HSE06 on r2SCAN geometries predicts that a Ga atom (bonded to 4 O; 3.39 Å from the defect) at an O vacancy (charge +2; the missing O was bonded to 1 Ga and 2 Zn; nearest metals Zn at 1.9 Å, Ga at 2.1 Å, Zn at 2.6 Å, Zn at 2.8 Å and Zn at 3.3 Å) in am-InGaZnO₄ (remark: such values missed their lab check; a learned potential made the glass; the sign means little, as η is near 1) has a quadrupole coupling C_Q of ⁷¹Ga of -30.1 MHz.